{"formula": "Al4NiTi", "sg": "Amm2, orthorhombic", "xc": "PBEsol", "mean density of states in a window of roughly ±0.2 eV centred on E_F [states/eV per atom]": 0.556, "Hill-averaged shear modulus G_H [GPa]": 67.93, "Hill-averaged Young's modulus [GPa]": 171.6, "free-carrier plasma energy averaged over all directions [eV]": 3.948, "direction-averaged ρλ [10⁻¹⁶ Ω m²]": 13.93, "Hill-averaged Poisson ratio": 0.263}
{"formula": "Cu2InY2", "sg": "Immm, orthorhombic", "case": "fixed Y2Ir2In cell", "xc": "HSE06", "mean density of states in a window of roughly ±0.2 eV centred on E_F [states/eV per atom]": 0.580}
{"formula": "InAl3NSb3", "sg": "R3m", "xc": "mBEEF", "mean density of states in a window of roughly ±0.2 eV centred on E_F [states/eV per atom]": 0.301}
{"formula": "Bi2GeIn2", "sg": "C2/m, monoclinic", "case": "fixed In2SnBi2 cell", "xc": "BLYP", "remark": "doubtful", "mean density of states in a window of roughly ±0.2 eV centred on E_F [states/eV per atom]": 0.378}
{"formula": "AsAuTe4", "sg": "C2/m, monoclinic", "case": "uniaxial strain ε = -1.5% along [100]", "xc": "r2SCAN", "mean density of states in a window of roughly ±0.2 eV centred on E_F [states/eV per atom]": 0.464, "E_strained − E_unstrained [meV atom⁻¹]": 0.730, "stress along the uniaxial loading direction (positive for tension) [GPa]": -0.619}
{"formula": "Zr3C2", "sg": "R3m", "xc": "HISS", "mean density of states in a window of roughly ±0.2 eV centred on E_F [states/eV per atom]": 0.497}
{"formula": "NbNi8", "sg": "I4/mmm, tetragonal", "xc": "PBEsol+SOC", "mean density of states in a window of roughly ±0.2 eV centred on E_F [states/eV per atom]": 1.306, "highest spin magnetic moment among all atomic sites [μ_B]": 0.135, "largest single-atom μ_orb (magnitude) [μ_B]": 0.010}
{"formula": "ScTi2N3", "sg": "P-3m1", "xc": "AM05", "mean density of states in a window of roughly ±0.2 eV centred on E_F [states/eV per atom]": 0.318}